Calculated properties

Task: estimate the DD-PBE0 on HSE06 geometries result for a N substitutional on O next to interstitial Cu in α-Al2O3 (charge +2, spin 1, about C1 symmetry, nucleus: Cu with 5 O at 1.93 to 2.01 Å, 1 N at 1.94 Å and 2 Al at 2.26 to 2.28 Å, part of the defect and with the most spin) (remark: transition-metal guests' couplings missed their lab check; much of the isotropic part may be the PAW potential's error; the orbital term is left out, and may be large).
Answer: ⁶³Cu isotropic hyperfine constant -247 MHz

Q: What does PBEsol on HSE06 geometries give for Cu on Ge's site in rutile GeO2 (space group P42/mnm) (charge +1, spin 2, about C2v symmetry, nucleus: Cu with 6 O at 1.90 to 1.98 Å, part of the defect and with the most spin) (remark: transition-metal guests' couplings missed their lab check; not a gapped ground state in this method; much of the isotropic part may be the PAW potential's error; the orbital term is left out, and may be large)?
A: The ⁶³Cu isotropic hyperfine constant is -99.6 MHz.